{"formula": "La2PtO4", "sg": "I4/mmm", "case": "(103) surface", "xc": "r2SCAN", "specific surface energy [J/m2]": 0.9}
{"formula": "orthorhombic mercury zinc ruthenium selenide (Hg₂₄Zn₇RuSe₃₂)", "sg": "Fmm2", "xc": "r2SCAN+rVV10", "net spin moment [μB/atom]": 0.0}